Relaxed structures from a DFT study of these cases:
- the reaction Sn(C2H5)* + F* + C2H6(g) → Sn(C2H5)2* + HF(g) at a top Sn atom (originally bonded to 5 O and 1 F) on fluorinated rutile SnO2(110), with 9.3 F per nm²
- the reaction Sn(C2H5)2* + 2 F* → Sn vacancy + SnF2(C2H5)2(g) at a top Sn atom (originally bonded to 5 O and 1 F) on fluorinated rutile SnO2(110), with 9.3 F per nm²
- the reaction Sn* + 4 F* → Sn vacancy + SnF4(g) at a top Sn atom (originally bonded to 5 O and 1 F) on fluorinated rutile SnO2(110), with 9.3 F per nm²
- the reaction Sn* + 4 F* + 2 C2H6(g) → Sn vacancy + SnF2(C2H5)2(g) + 2 HF(g) at a top Sn atom (originally bonded to 5 O and 1 F) on fluorinated rutile SnO2(110), with 9.3 F per nm²
- the reaction Sn(C2H5)* + F* + Zn(C2H5)2(g) → Sn(C2H5)2* + ZnF(C2H5)(g) at a top Sn atom (originally bonded to 5 O and 1 F) on fluorinated rutile SnO2(110), with 9.3 F per nm²
- the reaction Sn* + 4 F* + 2 Zn(C2H5)2(g) → Sn vacancy + SnF2(C2H5)2(g) + 2 ZnF(C2H5)(g) at a top Sn atom (originally bonded to 5 O and 1 F) on fluorinated rutile SnO2(110), with 9.3 F per nm²
- a top Sn atom (originally bonded to 5 O and 1 F) carrying 1 C2H5 (the surface has 1 F fewer) on fluorinated rutile SnO2(110), with 9.3 F per nm²
- a top Sn atom (originally bonded to 5 O and 1 F) carrying 2 C2H5 (the surface has 2 F fewer) on fluorinated rutile SnO2(110), with 9.3 F per nm²

They can include metastable forms and reference structures, such as a clean host or a free molecule. Learned potentials proposed many of the starting structures, and made any amorphous part.

A slab (C4F22H10O84Sn48), relaxed in r2SCAN+rVV10 with the first 78 atoms held:
168
Lattice="11.7086 0 0 4.0184 10.9974 0 0 0 35" pbc="T T F"
F 2.622 1.834 6.001
F 5.241 3.667 6.001
F 7.865 5.499 6.001
F 10.487 7.33 6.001
F 13.108 9.16 6
F 4.019 10.996 6
F 7.162 0.92 6.77
F 9.783 2.751 6.77
F 12.404 4.586 6.769
F 3.317 6.419 6.77
F 5.939 8.251 6.77
F 8.559 10.085 6.769
Sn 11.705 0.003 7.896
Sn 2.618 1.837 7.897
Sn 5.239 3.67 7.898
Sn 7.86 5.502 7.898
Sn 10.481 7.336 7.897
Sn 13.102 9.168 7.897
O 9.626 0.187 8.003
O 4.697 1.655 8.011
O 12.247 2.02 8.004
O 7.318 3.487 8.01
O 3.159 3.853 8.006
O 9.939 5.321 8.011
O 5.781 5.686 8.006
O 12.56 7.154 8.012
O 8.402 7.519 8.005
O 3.473 8.987 8.01
O 11.023 9.352 8.005
O 6.094 10.82 8.011
Sn 5.851 0.004 8.1
Sn 8.472 1.837 8.101
Sn 11.093 3.67 8.098
Sn 13.714 5.503 8.1
Sn 4.627 7.336 8.1
Sn 7.248 9.169 8.099
O 7.161 0.921 9.353
O 9.782 2.755 9.352
O 12.402 4.587 9.352
O 3.316 6.42 9.352
O 5.937 8.254 9.352
O 8.558 10.087 9.352
O 11.704 0.006 9.982
O 2.617 1.838 9.983
O 5.239 3.671 9.983
O 7.86 5.503 9.983
O 10.481 7.336 9.983
O 13.102 9.17 9.983
Sn 1.308 0.92 11.277
Sn 3.929 2.753 11.277
Sn 6.55 4.586 11.278
Sn 9.171 6.419 11.278
Sn 11.792 8.252 11.277
Sn 14.413 10.085 11.277
O 9.217 0.772 11.363
Sn 7.162 0.921 11.416
O 5.106 1.071 11.364
O 11.839 2.604 11.364
Sn 9.783 2.753 11.415
O 7.727 2.903 11.363
O 2.751 4.437 11.364
Sn 12.404 4.586 11.414
O 10.348 4.736 11.364
O 5.373 6.27 11.362
Sn 3.317 6.42 11.415
O 12.969 6.569 11.362
O 7.994 8.103 11.363
Sn 5.938 8.252 11.415
O 3.882 8.402 11.363
O 10.614 9.936 11.362
Sn 8.559 10.085 11.415
O 6.503 10.235 11.362
O 11.706 0.004 12.594
O 2.618 1.837 12.595
O 5.239 3.671 12.595
O 7.86 5.504 12.595
O 10.482 7.336 12.595
O 13.102 9.169 12.594
O 7.147 0.918 13.398
O 9.762 2.749 13.448
O 12.402 4.603 13.458
O 3.307 6.43 13.464
O 5.938 8.262 13.462
O 8.576 10.101 13.468
Sn 0.001 -0.001 14.637
Sn 2.61 1.85 14.637
Sn 7.848 5.511 14.633
Sn 10.48 7.334 14.62
Sn 13.1 9.185 14.642
O 9.67 0.147 14.667
O 4.65 1.699 14.706
Sn 8.422 1.804 14.75
O 12.262 1.987 14.678
O 7.292 3.543 14.686
Sn 5.243 3.666 14.655
Sn 11.081 3.666 14.733
O 3.18 3.832 14.702
O 9.91 5.354 14.702
O 5.793 5.66 14.694
O 12.542 7.19 14.747
O 8.426 7.489 14.685
O 3.449 9.014 14.716
O 11.052 9.298 14.697
O 6.076 10.857 14.712
Sn 5.889 0.039 14.796
Sn 13.714 5.504 14.788
Sn 4.63 7.341 14.78
Sn 7.264 9.18 14.763
O 7.184 0.912 16.014
O 9.767 2.723 16.009
O 12.379 4.565 16.075
O 3.321 6.42 16.086
O 5.951 8.267 16.083
O 8.604 10.07 16.07
O 11.702 0.018 16.717
O 2.562 1.877 16.712
O 5.245 3.682 16.737
O 7.831 5.549 16.708
O 10.454 7.333 16.696
O 13.096 9.224 16.745
Sn 11.812 8.197 17.888
Sn 1.292 0.938 17.972
Sn 3.934 2.728 17.976
Sn 9.663 2.677 18.002
Sn 6.566 4.583 17.998
Sn 9.147 6.421 17.959
Sn 14.415 10.141 18.016
O 2.752 4.392 18.085
O 10.277 4.71 18.099
O 5.398 6.256 18.088
O 12.95 6.57 18.052
O 8.049 8.146 18.115
O 3.837 8.449 18.095
Sn 8.567 10.176 18.102
O 6.5 10.285 18.102
O 11.763 2.559 18.152
Sn 12.369 4.549 18.156
Sn 3.328 6.403 18.161
Sn 5.944 8.274 18.165
O 4.939 1.091 18.303
O 7.805 3.13 18.413
O 9.416 0.776 18.492
O 10.595 9.697 18.478
F 2.479 1.916 19.333
F 5.193 3.737 19.328
F 7.819 5.705 19.342
F 10.539 7.162 19.29
F 13.036 9.155 19.365
F 4.173 10.916 19.353
H 7.087 1.712 19.816
F 12.318 4.611 20.075
F 3.256 6.448 20.073
F 5.974 8.289 20.079
F 8.754 10.104 20.219
Sn 10.828 10.178 20.474
C 7.101 1.258 20.806
H 12.407 7.118 21.001
H 8.1 1.371 21.231
H 5.013 1.647 21.284
H 10.103 7.928 21.632
C 6.002 1.788 21.721
H 6.142 2.861 21.867
C 12.267 7.729 21.891
C 10.979 8.538 21.857
H 13.154 8.35 22.011
H 6.01 1.32 22.708
H 12.23 7.041 22.738
H 10.796 9.042 22.811

A slab (C4F22H10O84Sn48), relaxed in r2SCAN+rVV10 with the first 78 atoms held:
168
Lattice="11.7086 0 0 4.0184 10.9974 0 0 0 35" pbc="T T F"
F 2.622 1.834 6.001
F 5.241 3.667 6.001
F 7.865 5.499 6.001
F 10.487 7.33 6.001
F 13.108 9.16 6
F 4.019 10.996 6
F 7.162 0.92 6.77
F 9.783 2.751 6.77
F 12.404 4.586 6.769
F 3.317 6.419 6.77
F 5.939 8.251 6.77
F 8.559 10.085 6.769
Sn 11.705 0.003 7.896
Sn 2.618 1.837 7.897
Sn 5.239 3.67 7.898
Sn 7.86 5.502 7.898
Sn 10.481 7.336 7.897
Sn 13.102 9.168 7.897
O 9.626 0.187 8.003
O 4.697 1.655 8.011
O 12.247 2.02 8.004
O 7.318 3.487 8.01
O 3.159 3.853 8.006
O 9.939 5.321 8.011
O 5.781 5.686 8.006
O 12.56 7.154 8.012
O 8.402 7.519 8.005
O 3.473 8.987 8.01
O 11.023 9.352 8.005
O 6.094 10.82 8.011
Sn 5.851 0.004 8.1
Sn 8.472 1.837 8.101
Sn 11.093 3.67 8.098
Sn 13.714 5.503 8.1
Sn 4.627 7.336 8.1
Sn 7.248 9.169 8.099
O 7.161 0.921 9.353
O 9.782 2.755 9.352
O 12.402 4.587 9.352
O 3.316 6.42 9.352
O 5.937 8.254 9.352
O 8.558 10.087 9.352
O 11.704 0.006 9.982
O 2.617 1.838 9.983
O 5.239 3.671 9.983
O 7.86 5.503 9.983
O 10.481 7.336 9.983
O 13.102 9.17 9.983
Sn 1.308 0.92 11.277
Sn 3.929 2.753 11.277
Sn 6.55 4.586 11.278
Sn 9.171 6.419 11.278
Sn 11.792 8.252 11.277
Sn 14.413 10.085 11.277
O 9.217 0.772 11.363
Sn 7.162 0.921 11.416
O 5.106 1.071 11.364
O 11.839 2.604 11.364
Sn 9.783 2.753 11.415
O 7.727 2.903 11.363
O 2.751 4.437 11.364
Sn 12.404 4.586 11.414
O 10.348 4.736 11.364
O 5.373 6.27 11.362
Sn 3.317 6.42 11.415
O 12.969 6.569 11.362
O 7.994 8.103 11.363
Sn 5.938 8.252 11.415
O 3.882 8.402 11.363
O 10.614 9.936 11.362
Sn 8.559 10.085 11.415
O 6.503 10.235 11.362
O 11.706 0.004 12.594
O 2.618 1.837 12.595
O 5.239 3.671 12.595
O 7.86 5.504 12.595
O 10.482 7.336 12.595
O 13.102 9.169 12.594
O 7.147 0.918 13.398
O 9.761 2.751 13.448
O 12.401 4.603 13.457
O 3.306 6.43 13.464
O 5.937 8.262 13.461
O 8.575 10.101 13.467
Sn 0.001 0 14.637
Sn 2.609 1.85 14.638
Sn 7.848 5.512 14.634
Sn 10.48 7.335 14.621
Sn 13.1 9.185 14.642
O 9.669 0.148 14.667
O 4.649 1.699 14.705
Sn 8.421 1.805 14.75
O 12.262 1.988 14.678
O 7.292 3.544 14.686
Sn 5.242 3.666 14.655
Sn 11.081 3.666 14.734
O 3.179 3.832 14.702
O 9.909 5.354 14.704
O 5.792 5.66 14.694
O 12.541 7.19 14.746
O 8.426 7.49 14.684
O 3.449 9.015 14.716
O 11.051 9.299 14.694
O 6.076 10.858 14.712
Sn 5.889 0.039 14.794
Sn 13.713 5.504 14.789
Sn 4.628 7.341 14.78
Sn 7.263 9.18 14.762
O 7.183 0.913 16.013
O 9.767 2.721 16.01
O 12.379 4.563 16.076
O 3.32 6.419 16.085
O 5.952 8.267 16.081
O 8.602 10.073 16.068
O 11.7 0.022 16.717
O 2.564 1.875 16.713
O 5.244 3.678 16.738
O 7.83 5.551 16.706
O 10.453 7.34 16.699
O 13.094 9.226 16.743
Sn 11.813 8.2 17.895
Sn 1.291 0.938 17.973
Sn 3.934 2.727 17.98
Sn 9.662 2.675 18.003
Sn 6.565 4.585 17.996
Sn 9.148 6.42 17.959
O 12.948 6.569 18.047
Sn 14.415 10.14 18.014
O 2.752 4.391 18.088
O 10.275 4.71 18.098
O 5.397 6.255 18.087
O 8.047 8.146 18.114
O 3.839 8.45 18.085
Sn 8.566 10.172 18.098
O 6.5 10.285 18.102
O 11.761 2.558 18.153
Sn 12.368 4.55 18.158
Sn 3.325 6.404 18.16
Sn 5.942 8.274 18.164
O 4.934 1.087 18.319
O 7.803 3.13 18.406
O 9.411 0.772 18.501
O 10.606 9.72 18.465
F 2.476 1.917 19.335
F 5.194 3.737 19.328
F 7.817 5.705 19.339
F 10.533 7.174 19.29
F 13.058 9.139 19.358
F 4.172 10.915 19.352
H 7.032 1.834 19.868
F 12.314 4.608 20.075
F 3.258 6.455 20.071
F 5.964 8.293 20.077
F 8.773 10.084 20.222
Sn 10.837 10.269 20.439
C 7.03 1.346 20.841
H 8.014 1.469 21.298
H 4.92 1.655 21.283
H 11.453 7.768 21.258
C 5.894 1.813 21.747
C 11.301 8.69 21.814
H 5.999 2.885 21.929
H 13.419 9.126 22.065
H 10.388 8.578 22.404
H 5.894 1.313 22.718
C 12.513 9.051 22.667
H 12.381 9.989 23.209
H 12.685 8.267 23.408

A slab (C4F22H10O84Sn48), relaxed in r2SCAN+rVV10 with the first 78 atoms held:
168
Lattice="11.7086 0 0 4.0184 10.9974 0 0 0 35" pbc="T T F"
F 2.622 1.834 6.001
F 5.241 3.667 6.001
F 7.865 5.499 6.001
F 10.487 7.33 6.001
F 13.108 9.16 6
F 4.019 10.996 6
F 7.162 0.92 6.77
F 9.783 2.751 6.77
F 12.404 4.586 6.769
F 3.317 6.419 6.77
F 5.939 8.251 6.77
F 8.559 10.085 6.769
Sn 11.705 0.003 7.896
Sn 2.618 1.837 7.897
Sn 5.239 3.67 7.898
Sn 7.86 5.502 7.898
Sn 10.481 7.336 7.897
Sn 13.102 9.168 7.897
O 9.626 0.187 8.003
O 4.697 1.655 8.011
O 12.247 2.02 8.004
O 7.318 3.487 8.01
O 3.159 3.853 8.006
O 9.939 5.321 8.011
O 5.781 5.686 8.006
O 12.56 7.154 8.012
O 8.402 7.519 8.005
O 3.473 8.987 8.01
O 11.023 9.352 8.005
O 6.094 10.82 8.011
Sn 5.851 0.004 8.1
Sn 8.472 1.837 8.101
Sn 11.093 3.67 8.098
Sn 13.714 5.503 8.1
Sn 4.627 7.336 8.1
Sn 7.248 9.169 8.099
O 7.161 0.921 9.353
O 9.782 2.755 9.352
O 12.402 4.587 9.352
O 3.316 6.42 9.352
O 5.937 8.254 9.352
O 8.558 10.087 9.352
O 11.704 0.006 9.982
O 2.617 1.838 9.983
O 5.239 3.671 9.983
O 7.86 5.503 9.983
O 10.481 7.336 9.983
O 13.102 9.17 9.983
Sn 1.308 0.92 11.277
Sn 3.929 2.753 11.277
Sn 6.55 4.586 11.278
Sn 9.171 6.419 11.278
Sn 11.792 8.252 11.277
Sn 14.413 10.085 11.277
O 9.217 0.772 11.363
Sn 7.162 0.921 11.416
O 5.106 1.071 11.364
O 11.839 2.604 11.364
Sn 9.783 2.753 11.415
O 7.727 2.903 11.363
O 2.751 4.437 11.364
Sn 12.404 4.586 11.414
O 10.348 4.736 11.364
O 5.373 6.27 11.362
Sn 3.317 6.42 11.415
O 12.969 6.569 11.362
O 7.994 8.103 11.363
Sn 5.938 8.252 11.415
O 3.882 8.402 11.363
O 10.614 9.936 11.362
Sn 8.559 10.085 11.415
O 6.503 10.235 11.362
O 11.706 0.004 12.594
O 2.618 1.837 12.595
O 5.239 3.671 12.595
O 7.86 5.504 12.595
O 10.482 7.336 12.595
O 13.102 9.169 12.594
O 7.147 0.918 13.398
O 9.761 2.751 13.447
O 12.401 4.604 13.457
O 3.306 6.431 13.463
O 5.937 8.262 13.462
O 8.575 10.101 13.467
Sn 0.001 0 14.637
Sn 2.609 1.85 14.637
Sn 7.848 5.512 14.634
Sn 10.479 7.335 14.621
Sn 13.099 9.186 14.642
O 9.669 0.148 14.667
O 4.649 1.7 14.706
Sn 8.421 1.805 14.75
O 12.262 1.988 14.678
O 7.291 3.544 14.686
Sn 5.242 3.667 14.655
Sn 11.081 3.667 14.733
O 3.18 3.833 14.701
O 9.909 5.355 14.703
O 5.792 5.661 14.694
O 12.541 7.191 14.747
O 8.425 7.49 14.685
O 3.448 9.015 14.716
O 11.051 9.299 14.696
O 6.076 10.858 14.712
Sn 5.889 0.039 14.795
Sn 13.713 5.505 14.788
Sn 4.629 7.341 14.78
Sn 7.263 9.181 14.763
O 7.184 0.912 16.014
O 9.766 2.723 16.009
O 12.379 4.565 16.075
O 3.321 6.42 16.085
O 5.951 8.267 16.083
O 8.603 10.071 16.07
O 11.701 0.02 16.717
O 2.562 1.877 16.712
O 5.245 3.681 16.737
O 7.831 5.549 16.708
O 10.452 7.336 16.698
O 13.093 9.227 16.745
Sn 11.812 8.199 17.891
Sn 1.291 0.939 17.972
Sn 3.934 2.728 17.977
Sn 9.663 2.678 18.002
Sn 6.566 4.584 17.999
Sn 9.148 6.421 17.96
O 12.95 6.57 18.05
Sn 14.413 10.142 18.015
O 2.752 4.392 18.087
O 10.277 4.711 18.099
O 5.398 6.256 18.09
O 8.047 8.146 18.118
O 3.836 8.45 18.09
Sn 8.567 10.176 18.101
O 6.499 10.286 18.102
O 11.763 2.561 18.153
Sn 12.369 4.551 18.156
Sn 3.327 6.404 18.16
Sn 5.942 8.275 18.166
O 4.938 1.091 18.306
O 7.804 3.131 18.414
O 9.414 0.777 18.492
O 10.594 9.698 18.483
F 2.478 1.917 19.333
F 5.192 3.738 19.327
F 7.819 5.706 19.343
F 10.542 7.161 19.291
F 13.04 9.153 19.363
F 4.172 10.917 19.352
H 7.085 1.707 19.816
F 12.319 4.614 20.075
F 3.252 6.45 20.072
F 5.962 8.292 20.08
F 8.748 10.103 20.221
Sn 10.818 10.178 20.481
C 7.09 1.26 20.809
H 12.433 7.139 21.004
H 8.087 1.374 21.241
H 4.998 1.643 21.277
H 10.11 7.908 21.614
C 5.986 1.797 21.714
H 6.12 2.874 21.841
C 12.272 7.737 21.899
C 10.973 8.529 21.854
H 13.15 8.367 22.041
H 5.994 1.345 22.708
H 12.229 7.038 22.737
H 10.771 9.024 22.81

A slab (C4F22H10O84Sn48), relaxed in r2SCAN+rVV10 with the first 78 atoms held:
168
Lattice="11.7086 0 0 4.0184 10.9974 0 0 0 35" pbc="T T F"
F 2.622 1.834 6.001
F 5.241 3.667 6.001
F 7.865 5.499 6.001
F 10.487 7.33 6.001
F 13.108 9.16 6
F 4.019 10.996 6
F 7.162 0.92 6.77
F 9.783 2.751 6.77
F 12.404 4.586 6.769
F 3.317 6.419 6.77
F 5.939 8.251 6.77
F 8.559 10.085 6.769
Sn 11.705 0.003 7.896
Sn 2.618 1.837 7.897
Sn 5.239 3.67 7.898
Sn 7.86 5.502 7.898
Sn 10.481 7.336 7.897
Sn 13.102 9.168 7.897
O 9.626 0.187 8.003
O 4.697 1.655 8.011
O 12.247 2.02 8.004
O 7.318 3.487 8.01
O 3.159 3.853 8.006
O 9.939 5.321 8.011
O 5.781 5.686 8.006
O 12.56 7.154 8.012
O 8.402 7.519 8.005
O 3.473 8.987 8.01
O 11.023 9.352 8.005
O 6.094 10.82 8.011
Sn 5.851 0.004 8.1
Sn 8.472 1.837 8.101
Sn 11.093 3.67 8.098
Sn 13.714 5.503 8.1
Sn 4.627 7.336 8.1
Sn 7.248 9.169 8.099
O 7.161 0.921 9.353
O 9.782 2.755 9.352
O 12.402 4.587 9.352
O 3.316 6.42 9.352
O 5.937 8.254 9.352
O 8.558 10.087 9.352
O 11.704 0.006 9.982
O 2.617 1.838 9.983
O 5.239 3.671 9.983
O 7.86 5.503 9.983
O 10.481 7.336 9.983
O 13.102 9.17 9.983
Sn 1.308 0.92 11.277
Sn 3.929 2.753 11.277
Sn 6.55 4.586 11.278
Sn 9.171 6.419 11.278
Sn 11.792 8.252 11.277
Sn 14.413 10.085 11.277
O 9.217 0.772 11.363
Sn 7.162 0.921 11.416
O 5.106 1.071 11.364
O 11.839 2.604 11.364
Sn 9.783 2.753 11.415
O 7.727 2.903 11.363
O 2.751 4.437 11.364
Sn 12.404 4.586 11.414
O 10.348 4.736 11.364
O 5.373 6.27 11.362
Sn 3.317 6.42 11.415
O 12.969 6.569 11.362
O 7.994 8.103 11.363
Sn 5.938 8.252 11.415
O 3.882 8.402 11.363
O 10.614 9.936 11.362
Sn 8.559 10.085 11.415
O 6.503 10.235 11.362
O 11.706 0.004 12.594
O 2.618 1.837 12.595
O 5.239 3.671 12.595
O 7.86 5.504 12.595
O 10.482 7.336 12.595
O 13.102 9.169 12.594
O 7.146 0.919 13.397
O 9.762 2.751 13.447
O 12.402 4.603 13.457
O 3.306 6.431 13.464
O 5.936 8.262 13.461
O 8.575 10.102 13.466
Sn 0.001 0 14.637
Sn 2.609 1.851 14.637
Sn 7.848 5.512 14.634
Sn 10.48 7.336 14.622
Sn 13.099 9.185 14.643
O 9.669 0.148 14.668
O 4.649 1.7 14.706
Sn 8.421 1.805 14.749
O 12.261 1.988 14.678
O 7.291 3.544 14.687
Sn 5.242 3.667 14.656
Sn 11.081 3.668 14.733
O 3.18 3.833 14.702
O 9.909 5.356 14.706
O 5.792 5.661 14.695
O 12.541 7.191 14.745
O 8.426 7.49 14.686
O 3.448 9.015 14.717
O 11.051 9.3 14.694
O 6.076 10.858 14.712
Sn 5.889 0.04 14.794
Sn 13.713 5.505 14.789
Sn 4.628 7.341 14.781
Sn 7.262 9.18 14.761
O 7.182 0.914 16.013
O 9.765 2.726 16.008
O 12.379 4.565 16.075
O 3.32 6.42 16.087
O 5.952 8.266 16.082
O 8.602 10.07 16.066
O 11.702 0.018 16.716
O 2.564 1.876 16.712
O 5.248 3.679 16.739
O 7.83 5.548 16.708
O 10.454 7.344 16.7
O 13.09 9.226 16.747
Sn 11.811 8.203 17.902
Sn 1.29 0.939 17.97
Sn 3.934 2.729 17.98
Sn 9.665 2.679 18
Sn 6.565 4.585 18.002
Sn 9.149 6.421 17.955
O 12.948 6.571 18.047
Sn 14.415 10.138 18.013
O 2.752 4.393 18.088
O 10.277 4.711 18.097
O 5.397 6.255 18.093
O 8.049 8.146 18.117
O 3.841 8.45 18.091
Sn 8.562 10.176 18.094
O 6.497 10.285 18.103
O 11.762 2.56 18.153
Sn 12.369 4.552 18.158
Sn 3.325 6.405 18.163
Sn 5.943 8.273 18.165
O 4.938 1.089 18.301
O 7.809 3.136 18.417
O 9.412 0.775 18.48
O 10.592 9.709 18.487
F 2.477 1.915 19.331
F 5.193 3.735 19.33
F 7.823 5.71 19.343
F 10.535 7.166 19.292
F 13.055 9.148 19.365
F 4.169 10.919 19.352
H 7.044 1.747 19.772
F 12.31 4.597 20.075
F 3.255 6.458 20.073
F 5.978 8.291 20.079
F 8.734 10.105 20.217
Sn 10.794 10.238 20.472
C 7.054 1.323 20.775
H 9.213 1.348 21.032
H 6.137 1.629 21.286
H 11.734 7.847 21.284
H 9.19 7.604 21.447
C 8.313 1.685 21.55
H 8.372 2.771 21.651
C 11.112 8.578 21.799
C 9.786 7.988 22.273
H 8.329 1.266 22.558
H 11.701 8.989 22.622
H 9.173 8.715 22.806
H 9.987 7.158 22.953
